Simulation summary

crystal	symmetry	case	functional	remark	energy of H2O's fragments side by side in the try's functional [eV]
MgIn2SnN4	Pmn21	(010) surface	r2SCAN+rVV10	on (010), O next to In, H to N	-2.39
Na2ZnNiO4	P2/c, #13	(121)-oriented surface	DFT (r2SCAN)	on (121), O next to Ni, H to O	-1.24